DFT results

Compound & Case & Theory & Remark & Result \\
\hline
an isolated pair of neutral Ba and Pt atoms & lowest electronic state found, the interaction energy over the bare nuclei's repulsion & scalar-relativistic r2SCAN & not checked against measurements; lacks spin-orbit coupling, which matters here & screening function at r = 1.2 Å 0.00250; screening function at r = 1.3 Å 0.00168; screening function at r = 1.4 Å 0.00111; screening function at r = 1.5 Å 0.000713; screening function at r = 1.6 Å 0.000428; screening function at r = 1.8 Å 8.36e-05 \\
rutile phase of TiO$_{2}$ & (100) film strained 50% of the way to the lattice of RuO2, space group Pnn2, the ideal rutile cell's axes & r2SCAN+rVV10 & not checked against measurements & cell length a 4.563 Å; b lattice parameter 4.525 Å; lattice constant c 3.028 Å; unit-cell volume per formula unit (V/Z) 31.26 Å3 \\
dipolar dissociation (DD) channel e⁻ + WO(OH) → [OH]⁻ + [WO]⁺ + e⁻ (gas phase) & - & r2SCAN-D4//ωB97X-D3(BJ) & not checked against measurements & thermodynamic threshold (T = 0 K) 11.21 eV \\
dissociation of adsorbed CO into C and O adatoms on Ru(10$\bar{1}$5) at an initial O coverage of 14.8 nm⁻² & A = 1.35 nm² & optB88-vdW//rev-vdW-DF2 & the same calculation in rev-vdW-DF2 missed its lab check on clean surfaces' barriers; the barrier may be too high, as the path starts above the reactants' lowest state; the surface itself rearranges; the layer rearranges into a higher form than its reference, and a lower one may exist; the search may have missed a lower arrangement of the layer & activation energy from the adsorbed reactant 3.18 eV; TS energy vs. gas-phase reactant 1.97 eV; transition-state destabilization relative to the clean surface, both energies referenced to the gas (positive = less stable) 3.10 eV \\